Q: What does rev-vdW-DF2 give for cyclo[CCCHCHCH] adsorbed on Mo/N-terminated β-Mo2N(001)?
A: The net Bader charge on the adsorbate is -1.16 e, the work function change on adsorption (one adsorbate per 1.08 nm²) is -0.01 eV and the highest harmonic wavenumber of the adsorbate is 3102 cm-1.

Task: estimate the rev-vdW-DF2 result for MoO((CH₃)₃CN) on Mo(111).
Answer: net Bader charge on the adsorbate -1.40 e, work function change on adsorption (one adsorbate per 1.2 nm²) -0.55 eV and highest harmonic wavenumber of the adsorbate 2999 cm-1

Q: What does rev-vdW-DF2 give for Rh(CO)* on Rh(111)?
A: The net Bader charge on the adsorbate is -0.11 e, the work function change on adsorption (one adsorbate per 1.01 nm²) is -0.10 eV and the highest harmonic wavenumber of the adsorbate is 1788 cm-1.

Task: estimate the r2SCAN+rVV10 result for Se(SiMe3)2 adsorbed on α-cristobalite SiO2(101) with 4.9 single silanols per nm² (coverage 0.61 per nm², intact).
Answer: net Bader charge on the adsorbate 0.10 e and vacuum level shift on adsorption -0.51 eV

Q: What does rev-vdW-DF2 give for CH₂CC on the Sc/Si-terminated ScSi(010) surface (c < a < b setting)?
A: The net Bader charge on the adsorbate is -2.08 e, the work function change on adsorption (one adsorbate per 1.16 nm²) is 0.44 eV and the highest harmonic wavenumber of the adsorbate is 3036 cm-1.

Q: What does rev-vdW-DF2 give for HCOO adsorbed on W(110)?
A: The net Bader charge on the adsorbate is -1.55 e, the work function change on adsorption (one adsorbate per 1.14 nm²) is -0.10 eV and the highest harmonic wavenumber of the adsorbate is 2952 cm-1.

Task: estimate the rev-vdW-DF2 result for O* on Ru(0001) with 2.0 pre-adsorbed CH₂CHCHCH₂* per nm² (cell cross-section 1.02 nm^2).
Answer: net Bader charge on the adsorbate -0.89 e, work function change on adsorption 0.09 eV and highest harmonic wavenumber of the adsorbate 452 cm-1

Q: What does r2SCAN+rVV10 give for H2S adsorbed on bare Ge(111), with adatoms and rest atoms (2×2) (coverage 0.60 per nm², intact) (remark: at best metastable, as a reacted form is lower in r2SCAN+rVV10)?
A: The net Bader charge on the adsorbate is 0.00 e and the vacuum level shift on adsorption is -0.02 eV.